DFT results

HSE06 predicts that a configurationally random alloy of CuGa$_{0.25}$B$_{0.75}$S$_{2}$ (I-42d, #122) has a calculated bowing constant of the band gap of 0.12 eV.
HSE06 predicts that a configurationally random alloy of ZnSn$_{0.375}$Si$_{0.625}$P$_{2}$ (I-42d, #122) has a calculated bowing constant of the band gap of 0.13 eV.